We ran DFT (PBEsol) on the barium strontium iron oxide BaSr2Fe3O9 in P-3m1, trigonal and found that its density of states within about 0.4 eV of the Fermi level is 0.242 states/eV per atom, its spin polarisation near the Fermi level is -31.47 %, its highest zone-centre vibration of the computed cell is 505.0 cm⁻¹, its largest spin moment on one atom is 2.717 μB and its energy of mixing from BaFeO3 and SrFeO3 in the Pm-3m structure is 5.357 meV/atom.